orthorhombic TaTe3 in Cmcm by r2SCAN meta-GGA => superconducting critical temperature T_c at μ* = 0.10 1.4 K, superconducting critical temperature T_c at μ* = 0.16 0.42 K
rhombohedral HgGa4P4Se in R3m, at 300 K by r2SCAN meta-GGA => median speed of heat-carrying phonons along the lowest-κ direction 1.7 km/s, median lifetime of heat-carrying phonons along the direction of lowest thermal conductivity 10 ps